Computed values

formula, space group, system, theory, calculated E_gap [eV], lab value
hcp scandium, "P6_3/mmc, hexagonal", at 4.5 GPa, PBEsol, 0.0, "Sc (P63/mmc) at ambient pressure: band gap 0 eV (a metal, no gap)"
zinc-blende cadmium telluride, "F-43m, cubic", -, PBE, 0.6, band gap 1.45 eV (bulk)
alpha-lithia, -, "+2.4% biaxial strain in the (111) plane, other dimensions held", PBE+D3, 5.0, unstrained Li2O (Fm-3m): band gap 8.0 eV (single crystal)
CdSnSe2, P-4m2, -, r2SCAN, 0.5, -